Simulation summary

r²SCAN+rVV10 predicts that Sr24WSi7O8 [Pm] has a formation energy of -1.38 eV per atom.
r²SCAN gives wurtzite lithium fluoride a formation energy of -3.14 eV per atom. In experiments on LiF (Fm-3m), the formation enthalpy is -612 kJ/mol (standard enthalpy).
r²SCAN predicts that ordered Hf0.5Zr1.5C [P-3m1] has a formation energy of -0.70 eV per atom.
r²SCAN predicts that AlVSiO6 [I-42d] has a formation energy of -2.81 eV per atom.
r²SCAN+U gives CuMg14CdO16 [Pmmm] a formation energy of -2.76 eV per atom.
r²SCAN predicts that hafnium pyroarsenate [P2_1] has a formation energy of -2.06 eV per atom.
r²SCAN gives double perovskite Sr2InTaO6 a formation energy of -2.98 eV per atom.
r²SCANh gives Y4Bi4AuRhSn6O28 [P1] a formation energy of -2.00 eV per atom.